Computed values

With HSE06-D3(BJ)//r²SCAN+rVV10, we obtain for the vacancy left by removing a top Ga atom (originally bonded to 5 F) and 3 F on (01-12) GaF3 at the fivefold site (in-plane supercell area: 2.01 nm2) (remark: not checked against measurements) a change in energy once the other metal atoms can change sites of -0.36 eV.